LDA run on RbTlIn2I4 (P2/m), neutral In-on-Tl antisite, 32-atom cell, from the pure elements (remark: doubtful: it includes the strain energy of another functional's geometry) finished: formation energy = 0.38 eV
r²SCAN run on Sc2Ni3Sn2 (R3m, No. 160), neutral Ni vacancy (V_Ni) (8-fold site), 28-atom cell, from the pure elements (remark: doubtful: a label or description may not fit the structure that was computed) finished: formation energy = 0.94 eV
r²SCAN run on In2SnBr2I2 (P-1, No. 2), neutral Br on the I site (Br_I), 35-atom cell, from the pure elements (remark: doubtful: it includes the strain energy of another functional's geometry) finished: formation energy = -0.46 eV
HSE run on In8P6AsSb (Pm, No. 6), neutral In interstitial (In_i), 32-atom cell, from the pure elements (remark: doubtful: it includes the strain energy of another functional's geometry) finished: formation energy = 3.49 eV